| Formula | Symmetry | Case | Method | Result |
|---|---|---|---|---|
| trigonal Al2RaSi2O8 | P-3, #147 | - | DFT (r2SCAN) | atomic volume 15 Å³ per atom |
| tetragonal V3As2 | P4/m, #83 | - | DFT (r2SCAN) | saturation magnetization 0.15 T; spin polarisation P(EF) 25 % |
| orthorhombic Al3PdSr | Pnma, #62 | - | DFT (r2SCAN) | nearest-neighbour bond length d(Pd–Al) 2.44 Å; nearest-neighbour bond length d(Sr–Al) 3.22 Å |
| tetragonal CuPdTa3 | I4mm, #107 | - | DFT (r2SCAN) | wavelength of the reflectance dip 470 nm; R at the reflectance dip 50 % |
| orthorhombic Cr2GeSe4 | Pnma, #62 | - | DFT (r2SCAN) | nearest-neighbour bond length d(Cr–Se) 2.47 Å; nearest-neighbour bond length d(Ge–Se) 2.48 Å |
| trigonal SnGaSr | P3m1, #156 | - | DFT (r2SCAN) | width of the hyperbolic frequency range 0.11 eV; average interband contribution to Im(ε) in the 800–2500 nm range 6.5 |
| tetragonal Bi2CuLa | P4/nmm, #129 | - | r²SCAN+rVV10 | mean energy of the filled bismuth 6s states measured from the Fermi level -11.04 eV; Bi 6p electron count per atom (filled states) 3.5; mean energy of the filled bismuth 6p states measured from the Fermi level -2.71 eV |
| rhombohedral VTl3Na3I8 | R-3m, #166 | - | r²SCAN+U+rVV10 | mean atoms-in-molecules (AIM) basin volume for Na 10.2 Å^3; mean atoms-in-molecules (AIM) basin volume for Tl 33.6 Å^3; mean atoms-in-molecules (AIM) basin volume for V 14.1 Å^3; mean atoms-in-molecules (AIM) basin volume for I 50.5 Å^3 |
| monoclinic C11H4O3S2 | P2_1, #4 | - | r²SCAN+rVV10 | electron effective mass 2.50 m_0 |
| orthorhombic Sn8IrLa4 | Pmm2, #25 | 119Sn Mössbauer spectroscopy | DFT (r2SCAN) | mean IS (vs. CaSnO3 or SnO2) 2.11 mm/s |
| HfV4Mn5 | P4/mmm | - | DFT (r2SCAN) | average Hf Bader charge 0.84 e; average V Bader charge 0.55 e; average Mn Bader charge -0.61 e |
| RbBiCoCl6 | C2 | - | r²SCAN+U+rVV10 | nearest-neighbour bond length d(Co–Cl) 2.46 Å; nearest-neighbour bond length d(Bi–Cl) 2.71 Å; nearest-neighbour bond length d(Rb–Cl) 3.23 Å |
| orthorhombic AgPd6Ca5 | Immm, #71 | - | DFT (r2SCAN) | ħω_p (intraband, unscreened) 4.52 eV; smallest eigenvalue of the unscreened plasma frequency tensor 4.31 eV; lowest bulk plasmon energy 9.54 eV; plasmonic figure of merit −ε′/ε″ at 633 nm 0.81; solar absorptance of an opaque sample 34 %; visible light transmittance of a 10 nm film 48 % |
| orthorhombic TcCs5O4F2 | Amm2, #38 | - | r²SCAN+rVV10 | computed Eg (direct) 1.26 eV |
| orthorhombic Pd2RhY5 | Pbam, #55 | - | DFT (r2SCAN) | imaginary part of the interband dielectric function at 3 eV 10; imaginary part of the interband dielectric function at 5 eV 5.9 |
| monoclinic Bi2Pd5 | C2/m, #12 | - | DFT (r2SCAN) | C44 24.9 GPa; C55 29.5 GPa; C66 27.0 GPa; C15 -3.5 GPa; C25 -2.9 GPa; C35 8.4 GPa |